According to r2SCAN+rVV10, tetragonal (P42/nmc) HfO2 (clamped to the polar phase's (011) plane at 0% biaxial strain, in its own lowest orientation) has an average Bader charge per Hf atom of 2.74 e and an average Bader charge per O atom of -1.37 e. According to r2SCAN+rVV10, polar orthorhombic (Pca21) Hf0.5Zr0.5O2 ((101) film at 0% biaxial strain, one quasi-random Hf16Zr16O64 cell) has an average Bader charge per Hf atom of 2.73 e, an average Bader charge per Zr atom of 2.69 e and an average Bader charge per O atom of -1.36 e. At the r2SCAN+rVV10 level, tetragonal HfO2 (P42/nmc) doped with nitrogen on 3.12% of the anion sites, charge-balanced by oxygen vacancies on 1.56% of the O sites (clamped to the polar phase's (001) plane at +2% biaxial strain, in its own lowest orientation, Hf32O61N2 cell) (remark: the tetragonal cell is distorted, and is tetragonal only on average) shows an average Bader charge per Hf atom of 2.72 e, an average Bader charge per O atom of -1.37 e and an average Bader charge per N atom of -1.79 e.